Calculated properties

Task: estimate the LAK result for MoW2O9 (space group #164) (remark: doubtful: it includes the strain energy of another functional's geometry).
Answer: energy of mixing from WO3 and MoO3 in the Pm-3m structure 1.356 meV/atom